- Hf on Si's site near the interface of monoclinic HfO2(001) on amorphous SiO2, 2.6 Å into the amorphous SiO2 from interface 2, at a site bonded to 4 O: hybrid DFT (HSE06) (remark: one site in one model; shallow levels aren't counted; includes a wider rearrangement of the stack; its depth differs with its charge) lowest-formation-energy charge state at the VBM of monoclinic HfO2 2 e, charge state of lowest formation energy, Fermi level at the CBM of monoclinic HfO2 0.00 e